Formula & Space group & Case & Functional & Remark & Result \\
\hline
Ga0.5Sc0.5TaO4 & #13 & disordered solid solution & r2SCAN & - & mixing enthalpy 9.4 meV per atom; regular-solution interaction parameter 0.227 eV per shared site; density 7.52 g/cm3; excess volume relative to Vegard's law 0.1 % \\
Ru0.5Ge0.5O2 & #136 & disordered solid solution & r2SCAN & - & mixing enthalpy 25.8 meV per atom; regular-solution interaction parameter 0.309 eV per shared site; net spin magnetization 0.00 μB per atom; density 6.60 g/cm3; excess volume relative to Vegard's law 0.9 % \\
Ge0.733Y0.267Te & Fm-3m & random alloy & r2SCAN+rVV10 & The cell didn't keep the structure that is given, since its atoms moved up to 1.3 Å from their sites, so its values are those of a distorted form & mixing enthalpy -15.7 meV per atom; regular-solution interaction parameter -0.161 eV per shared site; density 5.88 g/cm3; excess volume relative to Vegard's law 7.2 % \\
Y0.2Sc1.8Si2O7 & #12 & disordered solid solution & r2SCAN & The cell didn't keep the structure that is given, since the atoms of one kind of site moved 0.09 Å together, so its values are those of a distorted form & mixing enthalpy 2.3 meV per atom; regular-solution interaction parameter 0.139 eV per shared site; density 3.46 g/cm3; excess volume relative to Vegard's law -0.2 % \\
Au0.254Al0.746 & #225 & disordered solid solution & r2SCAN & - & mixing enthalpy -134.9 meV per atom; regular-solution interaction parameter -0.712 eV per shared site; density 7.21 g/cm3; excess volume relative to Vegard's law -1.0 % \\
Cu2GeTe0.733Se2.267 & #44 & disordered solid solution & r2SCAN+rVV10 & - & mixing enthalpy 10.7 meV per atom; regular-solution interaction parameter 0.116 eV per shared site; density 5.82 g/cm3; excess volume relative to Vegard's law 0.0 % \\
Mo0.75Cr2.25Ge & #223 & disordered solid solution & r2SCAN & - & mixing enthalpy 33.0 meV per atom; regular-solution interaction parameter 0.235 eV per shared site; net spin magnetization 0.00 μB per atom; density 8.11 g/cm3; excess volume relative to Vegard's law 0.5 % \\
Mn0.75Zn0.25Pd & P4/mmm & random alloy & r2SCAN & - & mixing enthalpy 9.3 meV per atom; regular-solution interaction parameter 0.099 eV per shared site; density 9.36 g/cm3; excess volume relative to Vegard's law 0.2 % \\
Y0.5La0.5CoO3 & Pnma & random alloy & r2SCAN+U & - & mixing enthalpy 28.3 meV per atom; regular-solution interaction parameter 0.566 eV per shared site; net spin magnetization 0.00 μB per atom; density 6.35 g/cm3; excess volume relative to Vegard's law 4.3 % \\
Sn0.879Si0.121Se2 & P-3m1 & random alloy & r2SCAN+rVV10 & - & mixing enthalpy 12.0 meV per atom; regular-solution interaction parameter 0.339 eV per shared site; density 5.70 g/cm3; excess volume relative to Vegard's law 0.2 % \\
Nb0.722V0.278Si2 & #180 & disordered solid solution & r2SCAN & - & mixing enthalpy 20.4 meV per atom; regular-solution interaction parameter 0.305 eV per shared site; net spin magnetization 0.00 μB per atom; density 5.42 g/cm3; excess volume relative to Vegard's law 0.5 % \\
Nb0.5V0.5Si2 & #180 & disordered solid solution & r2SCAN & - & mixing enthalpy 27.3 meV per atom; regular-solution interaction parameter 0.328 eV per shared site; net spin magnetization 0.00 μB per atom; density 5.22 g/cm3; excess volume relative to Vegard's law 0.6 % \\